{"formula": "m-zirconia", "case": "calcium diffusing interstitially, path: the lowest for long-range travel within one plane, charge +2", "xc": "DFT (PBEsol)", "remark": "not checked against measurements", "migration energy ΔEm [eV]": 2.02}
{"formula": "oxygen vacancy near the a-ZrO2/a-Al2O3 interface", "case": "1.8 Å into the amorphous ZrO2 from interface 1, at a site bonded to 4 Zr", "xc": "DFT (r2SCAN)", "remark": "one site in one model; the glass itself may hold the carrier; the same calculation in HSE06 missed its lab check", "thermodynamic transition level ε(+1/0) relative to the valence band maximum of amorphous ZrO2 [eV]": 3.79}
{"formula": "zincblende boron phosphide", "sg": "F-43m", "case": "interstitial lithium, charge +1, no free-carrier scattering, 1e20 defects/cm³", "xc": "r2SCAN + T-matrix and Boltzmann transport", "remark": "this method missed its lab check on dopants that give free carriers", "LTC at 300 K with a 20 nm boundary MFP [W/m-K]": 30.9, "LTC at 300 K with a 100 nm boundary MFP [W/m-K]": 84.8, "LTC at 300 K with a 1000 nm boundary MFP [W/m-K]": 205}
{"formula": "Y,Si-codoped m-HfO2 (P21/c), 12.5% Y and 6.25% Si per cation site, compensating V_O on 3.12% of O sites", "case": "stress-free, one quasi-random Hf26Y4Si2O62 cell", "xc": "DFT-LDA", "remark": "not checked against measurements; the polar phase is strongly distorted", "energy relative to the polar orthorhombic Pca2_1 phase [meV per formula unit]": -16.8}